Computed values

| formula | space group | observed | method | result |
|---|---|---|---|---|
| wurtzite-kesterite Ag2ZnSiS4 | - | density = 4.366 g/cm³ (monoclinic, calculated from X-ray cell) | r²SCAN | shear modulus 20.5 GPa; Young's modulus 55.7 GPa; Poisson ratio 0.36; density 4.36 g/cm³; hydrostatic bulk modulus 66.7 GPa; universal anisotropy index 0.22 |
| MgAgGa2 | #139 | - | r²SCAN | elastic constant (C11) 93.8 GPa; elastic constant (C12) 63.9 GPa; elastic constant (C13) 46.4 GPa; elastic constant (C33) 96.8 GPa; elastic constant (C44) 9.2 GPa; elastic constant (C66) 26.0 GPa |
| 1212-type TlBa2PrCu2O7 | - | - | r²SCAN | hole mass (in the ab plane) 0.38 m_e |
| Mn6NiPdN2 | #123 | - | r²SCAN | elastic constant (C11) 264 GPa; elastic constant (C12) 62.3 GPa; elastic constant (C13) 77.6 GPa; elastic constant (C33) 266 GPa; elastic constant (C44) 77.8 GPa; elastic constant (C66) 59.7 GPa |